According to PBE+D3(BJ)+SOC, a sheet of CuI in P3m1 (2 layers) has an electron affinity of 2.39 eV. Experimentally, CuI (F-43m) has an electron affinity of 3 eV.